Calculated properties

Crystal  Symmetry  Case  Functional  Remark  Net moment [μB/atom]  observed
tetragonal GaFeNi₂N  P4/mmm, #123  -  PBEsol+SOC  -  0.39  -
Co2TaAl  P4/mmm  on the lattice of Ti2TaAl  PBEsol+SOC  -  0.51  unstrained Co2TaAl (L2_1, Fm-3m): saturation moment per atom 0.375 μB
BaMg2LaMn  P4/mmm  -  AM05  -  0.32  -
tetragonal FeRh₄La₂P₃  P4̄m2, #115  -  HSE06  -  0.33  -
orthorhombic ZnIrFe₂  Cmmm, #65  120-degree spiral spin configuration  LDA  -  0.00  -
MnAu4Zn3  I4/mmm  -  r2SCAN  -  0.52  -
cubic Ni₇Nb  Fm3̄m, #225  lattice parameters set to NbRh₇ values  LDA  -  0.24  -
tetragonal Fe₂WCSn  P4/mmm, #123  under biaxial strain of +2% in the (001) plane, other dimensions fixed  HSE06  -  0.84  -
Fe3Co3PdNi5  Pmm2  at 16 GPa  AM05  -  1.34  -
monoclinic Cu₁₀RuCo  Cm, #8  Imm2 ordered phase  HSEsol  -  0.13  -
monoclinic CrCsP₂S₇  C2, #5  -  LDA+U  -  0.27  -
orthorhombic NiNb₂O₆ (nickel niobate)  Cmmm, #65  -  N12  not the ground state  0.22  -
rhombohedral CrBaF₆  R3̄m, #166  ferromagnetic (101̄1) sheets with alternating magnetization  HSE06  -  0.00  -
Co4NiCu5  Cm  +1.2% biaxial strain in the (100) plane  PBEsol  -  0.66  -
orthorhombic ordered VPdGe₀.₅Si₀.₅  Pmc2₁, #26  -  HSE06  -  0.78  -
CrO  P42/mmc  -  SCAN0  -  0.00  -